sulfur on the oxygen site near the a-HfO$_{2}$/1L-MoS$_{2}$ interface, at a depth of 0.9 Å in amorphous HfO$_{2}$ from interface 2, 3-fold coordinated by Hf / HSE06+D3(BJ) (remark: one site in one model) / net spin polarization N↑ − N↓ in charge state 0 0.00 μB / shortest bond length of the S atom, to Hf, charge state 0 2.476 Å / IAO partial charge on S (charge state 0) -0.58 e
third intermediate in the aqueous cleavage of the Si-C bond of SiF3-C(SiH3)3 (a cluster model of SiC or SiCO) by HF2⁻, 3 further explicit waters, etchant at 1 mol/L, associative path; at this point: with the bond broken and a new group on the center / ωB97M-V/SMD//B3LYP-D4 / q$_{IAO}$(central Si) 2.10 e / intrinsic atomic orbital (IAO) charge of the departing carbon -1.55 e
amorphous In-Zn-O with In:Zn = 2:1, Zn atom (bonded to 4 O; 3.74 Å from the defect) at an O vacancy holding one H (charge +1; as H on metal; the missing O was bonded to 3 In and 1 Zn; nearest metals In at 2.1 Å, Zn at 2.4 Å, In at 2.6 Å, In at 2.7 Å and In at 3.0 Å) / HSE06 on r²SCAN geometries (remark: such values missed their lab check; a learned potential made the glass; includes a lasting rearrangement of the glass) / ⁶⁷Zn NMR quadrupolar coupling parameter C_Q 24.1 MHz
cubic Mo (space group Im-3m, #229), (100) cleavage with Rh replacing Mo atoms at the fracture plane, 2.52 Rh atoms/nm² (1 per 4 primitive surface cells), charge-neutral supercell, cleaved between atomic layers 1.58 Å apart / r²SCAN (remark: r2SCAN probably overstates the clean faces' magnetism) / energy per unit area to pull the two half-crystals rigidly apart by 0.25 Å 0.356 J m⁻² / energy per unit area to pull the two half-crystals rigidly apart by 0.45 Å 0.989 J m⁻² / energy per unit area to pull the two half-crystals rigidly apart by 0.65 Å 1.740 J m⁻² / energy per unit area to pull the two half-crystals rigidly apart by 0.9 Å 2.688 J m⁻² / energy per unit area to pull the two half-crystals rigidly apart by 1.4 Å 4.272 J m⁻² / energy per unit area to pull the two half-crystals rigidly apart by 2.2 Å 5.729 J m⁻²
reaction SiH$_{3}$Cl* → SiH$_{3}$* + Cl* on Si-terminated NiSi$_{2}$(111) precovered with 5.2 CH$_{2}$CHCH$_{2}$ per nm², slab cell with a surface area of 1.15 nm² / harmonic transition-state theory on optB88-vdW//rev-vdW-DF2 (remark: the same calculation in rev-vdW-DF2 missed its lab check on clean surfaces' barriers; the layer has a lower arrangement that the search missed; the surface itself rearranges; the layer rearranges into a higher form than its reference, and a lower one may exist; the search may have missed a lower arrangement of the layer; only an estimate, as no saddle converged) / log10(reaction probability per collision from the gas) at 300 °C, site blocking by the layer ignored -20.8
rutile TiO2 (space group P42/mnm), Os on Ti's site, charge 0, spin 1, about D2h symmetry, nucleus: Ti with 6 O at 1.91 to 2.00 Å, 3.59 Å from the atom with the most spin, mean of 4 alike / HSE (remark: hardly checked against measurements for such a metal) / ⁴⁷Ti principal hyperfine coupling constant (smallest in magnitude) -0.10 MHz / principal titanium-47 hyperfine parameter of intermediate magnitude -0.34 MHz / largest-magnitude principal value of the ⁴⁷Ti hyperfine tensor -1.13 MHz / core-polarization contribution to the ⁴⁷Ti isotropic hyperfine coupling 0.48 MHz
BF$_{3}$ adsorbed on OH/H$_{2}$O-terminated GaN(0001), 3 OH and 1 H$_{2}$O per 4 top Ga atoms, non-dissociative adsorption, θ = 0.95 nm⁻² / HSE06-D3//r²SCAN+rVV10 (remark: not checked against measurements; the slab has an unscreened polarization field; the surface is metastable, as it has a lower form) / binding energy to the surface (negative if bound) -1.41 eV
cubic diamond (C), Mo substitutional, charge +2, atom: C with 4 C at 1.53 to 1.62 Å and 1 Mo at 2.17 Å, 2.2 Å from the defect / r²SCAN ΔSCF (remark: such values missed their lab check; one k-point can split like atoms by about 0.3 eV) / ΔE$_{B}$(C 1s) relative to the perfect crystal 2.42 eV / initial-state contribution to the C 1s core-level shift relative to the perfect crystal 2.73 eV / final-state term of the C 1s CLS (referenced to the defect-free bulk) -0.31 eV
amorphous In-Ga-O with In:Ga = 3:1, O atom (bonded to 3 In and 1 Ga at 1.93 to 2.32 Å), defect-free, melt-quenched sample 5 / HSE06 on r²SCAN geometries (remark: such values missed their lab check; a learned potential made the glass) / ¹⁷O quadrupole coupling C_Q (eQV_zz/h) 2.79 MHz
bixbyite In$_{2}$O$_{3}$ (space group Ia-3, #206), Rh at the In position, In site in a shell of 6 O, mean radius 2.18 Å, charge states +2 and +1 with net moments of 2 μB and 1 μB respectively / DD-r²SCAN (remark: the carrier changes its orbital on the way; the host also self-traps holes; such barriers missed their lab check, and real ones can be far lower) / Marcus activation energy for hole capture by the defect in charge state +1 0.00 eV
regular arsenic-arsenic bond near the interface of Al$_{2}$O$_{3}$ with the arsenic-terminated (001) face of In$_{0.5}$Ga$_{0.5}$As, in In$_{0.5}$Ga$_{0.5}$As, 1.2 Å from the lower As-terminated In$_{0.5}$Ga$_{0.5}$As(001)/Al$_{2}$O$_{3}$ interface (no. 2) / r²SCAN (remark: one site in one model; one charge is only metastable; a lower state of another sort isn't counted; includes a wider rearrangement of the stack; the same calculation in HSE06 missed its lab check) / +1/0 CTL relative to the In$_{0.5}$Ga$_{0.5}$As VBM -0.40 eV
amorphous In-Ga-Zn oxide (In:Ga:Zn = 3:1:2), O atom (neighbours Ga at 1.92 Å (which has 5 O), Zn at 2.07 Å (4 O), In at 2.12 Å (4 O), Zn at 2.25 Å (5 O); 3.31 Å from the defect) at an O vacancy (charge 0; the missing O was bonded to 3 In; nearest metals In at 1.9 Å, In at 1.9 Å, In at 2.3 Å, Zn at 3.5 Å and Zn at 3.5 Å), 1 eV broadening, energy scale calibrated to ZnO's measured peak / r²SCAN with half a core hole (remark: not checked against measurements; a learned potential made the glass) / O K-edge absorption intensity at the top of peak 1 of 4 (as a cross section) 0.41 Mb / peak absorption cross section at the oxygen K edge (2nd peak out of 4) 1.43 Mb / O K-edge NEXAFS cross section at the 3rd of 4 maxima 0.88 Mb / cross section at the 4th of 4 maxima in the O K-edge XANES 0.37 Mb
zinc-blende BN, C–Mg complex ($\mathrm{C_{B}}$–$\mathrm{Mg_{B}}$), charge -2, atom: C with 3 N at 1.41 to 1.53 Å and 1 B at 1.59 Å, part of the defect / PBEsol ΔSCF on r²SCAN geometries (remark: such values missed their lab check) / ΔE$_{B}$(C 1s) relative to C_N (q = -1) 4.39 eV
polar o-ZrO$_{2}$ with 6.25% of the cations replaced by Er and 1.56% of the O sites left vacant as compensation, (111) epitaxial film, biaxial strain of 0%, alloy modelled by one Zr$_{30}$Er$_{2}$O$_{63}$ SQS, spatially uniform switching by oxygen transit through the metal planes, via Pbcm / r²SCAN+rVV10 (remark: this method missed its lab check; real films switch at far lower fields) / intrinsic coercive field from the maximum slope of the switching path, forward 15.9 MV/cm / intrinsic coercive field for backward switching, from the steepest slope of the energy path 14.3 MV/cm
amorphous In-Zn oxide (In:Zn = 1:2), O atom (bonded to 1 In and 3 Zn; 3.80 Å from the defect) at interstitial H (charge -1; as a hydroxyl; nearest metals Zn at 2.4 Å, In at 2.5 Å, Zn at 2.6 Å, In at 2.7 Å and Zn at 2.7 Å) / r²SCAN (remark: such values missed their lab check; a learned potential made the glass; it may ionize in a larger cell; metals trap two of the electrons, and in HSE06 such forms are almost never as stable as charge +1) / ¹⁷O quadrupole coupling C_Q (eQV_zz/h) 1.36 MHz / EFG tensor asymmetry 0.86
Mo3Si (space group Pm-3n), Cr3Si-type structure, in shear on (011) along [100], other stresses relaxed / r²SCAN (remark: not checked against measurements; in r2SCAN an instability sets in before the peak) / engineering shear strain at peak shear stress 29.7 %